First-principles data

[AM05] rock-salt CaS (space group Fm-3m): calculated E_gap = 2.2 eV [observed: band gap 4.4 eV]
[HSE06] Ge₂SbInTe₅ (space group P3m1), with the lattice vectors of Ge₂SbGaTe₅: calculated E_gap = 0.3 eV
[HSE06@PBE] GeSi5 (space group Pmma), -1.6% uniaxial strain along [010] (remark: doubtful: the k-points may have missed a band edge, or a crossing of bands): calculated E_gap = 1.0 eV
[PBE0+D3(BJ)-ATM] LaYAl₂O₆ (space group R32), uniaxial strain ε = +2.4% along [11-20] (remark: doubtful: the cells may differ in a second way, such as a distortion that only some of them made, so their differences needn't come from the stated change): calculated E_gap = 6.6 eV
[HSEsol] ε-FeSi (space group P2₁3) (remark: doubtful: the step to a band edge, which was taken from another method's bands, may not hold here): calculated E_gap = 1.3 eV [observed: band gap 0.05 eV (B20 (ε))]
[PBE] BaCaNb2O6 (space group P4/mmm): calculated E_gap = 0.0 eV
[rSCAN] Rb₂CuInF₆ (space group Fm-3m) (remark: doubtful: the gap is so narrow that the bands may be crossed or inverted): calculated E_gap = 0.1 eV
[GLLB-SC] Bi₂ScSbSe₂Te₄, atomically thin sheet, +1.5% in-plane biaxial strain: calculated E_gap = 1.6 eV
[PBEsol] CuSnCd₂Se₄ (space group C2/m), at a pressure of 12 GPa: calculated E_gap = 0.0 eV
[GFN1-xTB (tight binding)] Nb3ReS4Se4 (space group P3m1), -2% biaxial strain in the (0001) plane (remark: doubtful: it relaxed to a cell whose proportions differ from the given one's by over 8%): calculated E_gap = 0.0 eV
[PBEsol0] perovskite NaMgF₃ (space group Pnma), under biaxial strain of +2.25% in the (001) plane, other dimensions fixed: calculated E_gap = 9.7 eV
[GW (G₀W₀@LDA)] 2H-WSe₂, at a pressure of 1.5 GPa (remark: doubtful): calculated E_gap = 0.6 eV [observed: WSe2 (layer-type, P63/mmc) at ambient pressure: band gap 1.2 eV]